Computed values

Task: estimate the LDA result for Ta2W2Ag [I4/mmm] (on the lattice of Ta2W2Ru).
Answer: DOS near EF (about ±0.2 eV) 0.807 states/eV per atom

Task: estimate the DD-r2SCANH result for ordered Mg0.75Hg0.25S [P-43m] (uniaxial [001] strain of -2.25%, laterally clamped).
Answer: calculated minimum direct energy gap 3.589 eV

Q: What does LDA give for KNaZnS2 [C2/c]?
A: The calculated Eg is 2.1 eV.

Task: estimate the PBEsol+DMFT result for SrTiSb [I4/mmm].
Answer: maximum dynamically screened moment of a d shell in the paramagnetic state 0.914 μB, largest instantaneous d-electron local moment 1.867 μB and mass enhancement factor 1.885

Task: estimate the PBEsol result for Pb3ZnSn2Te6 [Amm2] (using the Pb3CdSn2Te6 cell parameters).
Answer: softest optical mode frequency at q = 0 (negative if unstable) -89.68 cm⁻¹

Task: estimate the PBEsol result for InAl6Sb7 [R3m].
Answer: volume 30 Å3/atom

Task: estimate the r2SCAN result for Ge5SSe3Te [R3m] (at 3 gigapascals) (remark: without LO-TO splitting).
Answer: highest-frequency Γ mode without LO–TO splitting 254 cm⁻¹

Task: estimate the MACE-MPA-0 (machine-learned potential) result for PbSn4O9 [C2].
Answer: softest optical mode frequency at q = 0 (negative if unstable) 33.67 cm⁻¹

Q: What does HSE06 give for Cd3ZnSTe3 [R3m]?
A: The softest optical mode frequency at q = 0 (negative if unstable) is 26.76 cm⁻¹.

Q: What does r2SCAN+rVV10 give for Sr2CaCu [P4mm] (on the lattice of Sr2CaAu) (remark: doubtful)?
A: The DOS near EF (about ±0.2 eV) is 0.920 states/eV per atom and the average electron speed at the Fermi level is 3.314 10⁵ m/s.

Task: estimate the PBEsol+D3 result for Hg3Cd3SeTe5 [P3m1].
Answer: formation enthalpy -0.2 eV per atom

Task: estimate the PBEsol result for OsSi2 [Fm-3m].
Answer: softest optical mode frequency at q = 0 (negative if unstable) 247.2 cm⁻¹

Task: estimate the MN15-L result for NiSn4 [I4/mmm] (+2.4% biaxial strain in the (001) plane, other dimensions held).
Answer: calculated Eg 0.0 eV

Task: estimate the HSE06 result for Nb2Ni [I4/mcm] (+2.4% biaxial strain in the (100) plane).
Answer: volume 16 Å3/atom

Task: estimate the GFN1-xTB (tight binding) result for Zr3S2Se4 [R3] (uniaxial [0001] strain of +2%) (remark: doubtful: it relaxed to a cell whose proportions differ from the given one's by over 8%).
Answer: volume 24 Å3/atom

Task: estimate the PET-OMat-S (machine-learned potential) result for Ag2ZnPbS4 [I-4].
Answer: softest optical mode frequency at q = 0 (negative if unstable) 33.94 cm⁻¹, lattice thermal conductivity (κxx + κyy + κzz)/3 at 300 K 1.532 W/mK, basal-plane (⊥ c) lattice thermal conductivity at T = 300 K 1.551 W/mK, κL along the c axis at 300 K 1.495 W/mK and isotropic average of the lattice thermal conductivity tensor at 300 K in the absence of isotopic disorder 1.536 W/mK